non-crystalline InGaZnO₄ formed by cooling at 270 kelvin per picosecond, H atom (neighbours Ga at 1.66 Å (which has 2 O), In at 2.06 Å (4 O); nearest O at 2.54 and 2.75 Å) at an O vacancy holding one H (charge 0; as H on metal; the missing O was bonded to 1 In, 1 Ga and 1 Zn; nearest metals Ga at 1.3 Å, Zn at 2.2 Å, In at 2.3 Å, In at 3.1 Å and Ga at 3.5 Å) by HSE06 on r2SCAN geometries (remark: a learned potential made the glass; it may ionize in a larger cell; this form is never the stable one in HSE06) => s contribution to the local spin moment in the PAW sphere 0.053 electrons
amorphous oxide of Ga and Zn in the atomic ratio 2:1, O atom (neighbours Ga at 1.77 Å (which has 3 O), Ga at 1.93 Å (5 O), Ga at 2.08 Å (5 O); 2.64 Å from the defect) at an O vacancy (charge +1; the missing O was bonded to 2 Ga and 1 Zn; nearest metals Ga at 1.7 Å, Ga at 1.7 Å, Zn at 2.1 Å, Zn at 3.6 Å and Zn at 3.8 Å) by r²SCAN (remark: a learned potential made the glass; this form is never the stable one in HSE06) => s contribution to the local spin moment in the PAW sphere 0.003 electrons, np↑ − np↓ within the atomic PAW sphere 0.069 electrons